Compound	Symmetry	System	Theory	Remark	ΔEf [eV per atom]
Ga4GeO4	I-4	-	SCAN+rVV10	-	-1.35
LaAuSi	P6_3mc	-	HSE	-	-0.92
CaScB4	P6/mmm	-	GGA-PBEsol	-	-0.54
AuP	Imma	-	GGA-PBEsol	-	-0.07
Sn2SSe3	C2	-	PET-OMat-S (machine-learned potential)	-	-0.32
Pb6CdSe7	I4/mmm	-	r²SCAN-L	-	-0.66
PdPtS2	Pmmm	-	MS-PBEl	-	-0.33
Mg4Nb2Pd3Au3	I4/mmm	-	GGA-PBEsol	-	-0.49
nickel monogermanide	P2_13	-	GGA-PBEsol	-	-0.23
RbKCl2F2	Cmcm	-	GGA-PBEsol	-	-1.87
CsRbAg2Se2	P4mm	-	OFR2	-	-0.70
NaCuHgSnSSe3	P1	-	SevenNet-0 (machine-learned potential)	-	-0.45
TaVGe2Si2	C2/m	-	r²SCAN+SOC	-	-0.20
B2 MnRh	-	-	MS2	-	-0.28
CaCdZn2Te4	P-4m2	-	HSE	doubtful: it includes the strain energy of another functional's geometry	-0.80
TaPt2S5Te	Cm	-	HSE06+D3(BJ)	-	-0.59
Ag4Zn2InGa	Cmmm	-	r²SCAN	-	0.03
YScB4	Pmmm	1/1 superlattice	GGA-PBEsol	-	-0.73
ZrTi2Cu	P4/mmm	-	r²SCAN	-	-0.02
VWN	P31m	-	HSE	doubtful: it includes the strain energy of another functional's geometry	-0.57
Al4As3Sb	P-4m2	-	DFT-LDA	doubtful: it includes the strain energy of another functional's geometry	-0.36
Ba3GeS4O	R3m	-	GGA-PBEsol	-	-1.78
K2PtSb2	Cmcm	-	MACE-MPA-0+D3(BJ) (machine-learned potential)	-	-0.41
Hg2Ge2Bi3As	C2	-	GGA-PBEsol	-	0.15